Simulation summary

crystal & space group & theory & result \\
\hline
MgVPd2 & P4/mmm & r2SCAN & per-atom electron population of the occupied V(3d) states 3.8; mean energy of the filled vanadium 3d states measured from the Fermi level -1.59 eV; per-atom electron population of the occupied Pd(4d) states 9.4; mean energy of the filled palladium 4d states measured from the Fermi level -3.46 eV \\
hexagonal ScAuZn & P$\bar{6}$m2, hexagonal & r2SCAN & per-atom electron population of the occupied Sc(3d) states 2.0; mean energy of the filled scandium 3d states measured from the Fermi level -2.02 eV; per-atom electron population of the occupied Au(5d) states 9.6; mean energy of the filled gold 5d states measured from the Fermi level -5.01 eV; per-atom electron population of the occupied Zn(3d) states 10; mean energy of the filled zinc 3d states measured from the Fermi level -7.42 eV \\
Hf2Ta4Ga3C3 & C2/c & r2SCAN & per-atom electron population of the occupied Ga(4p) states 2.2; mean energy of the filled gallium 4p states measured from the Fermi level -3.28 eV; per-atom electron population of the occupied C(2p) states 3.3; mean energy of the filled carbon 2p states measured from the Fermi level -4.86 eV \\
C3H4N6O & P21/c & r2SCAN+rVV10 & per-atom electron population of the occupied C(2p) states 2.6; occupied C 2p band center relative to the valence band maximum -5.69 eV; per-atom electron population of the occupied H(1s) states 0.7; occupied H 1s band center relative to the valence band maximum -5.51 eV; per-atom electron population of the occupied O(2p) states 4.4; occupied O 2p band center relative to the valence band maximum -3.55 eV \\
TiPd2Au & P4/mmm & r2SCAN & per-atom electron population of the occupied Ti(3d) states 2.7; mean energy of the filled titanium 3d states measured from the Fermi level -2.58 eV; per-atom electron population of the occupied Pd(4d) states 9.3; mean energy of the filled palladium 4d states measured from the Fermi level -3.47 eV; per-atom electron population of the occupied Au(5d) states 9.7; mean energy of the filled gold 5d states measured from the Fermi level -4.70 eV \\
tetragonal NiRh$_{4}$In$_{5}$ & P4/mmm, tetragonal & r2SCAN & per-atom electron population of the occupied Ni(3d) states 9.0; mean energy of the filled nickel 3d states measured from the Fermi level -1.73 eV; per-atom electron population of the occupied Rh(4d) states 8.5; mean energy of the filled rhodium 4d states measured from the Fermi level -2.53 eV; per-atom electron population of the occupied In(5s) states 1.0; mean energy of the filled indium 5s states measured from the Fermi level -6.97 eV \\
monoclinic Hf$_{2}$Al$_{6}$Ge & C2/m, monoclinic & r2SCAN & per-atom electron population of the occupied Hf(5d) states 3.4; mean energy of the filled hafnium 5d states measured from the Fermi level -2.47 eV; per-atom electron population of the occupied Al(3p) states 2.1; mean energy of the filled aluminum 3p states measured from the Fermi level -3.87 eV; per-atom electron population of the occupied Ge(4s) states 1.3; mean energy of the filled germanium 4s states measured from the Fermi level -8.91 eV \\
triclinic C$_{7}$H$_{14}$MnO$_{12}$ & P$\bar{1}$, triclinic & r2SCAN+U+rVV10 & per-atom electron population of the occupied Mn(3d) states 5.1; occupied Mn 3d band center relative to the valence band maximum -1.73 eV; per-atom electron population of the occupied H(1s) states 0.4; occupied H 1s band center relative to the valence band maximum -7.50 eV; per-atom electron population of the occupied C(2p) states 2.1; occupied C 2p band center relative to the valence band maximum -5.94 eV \\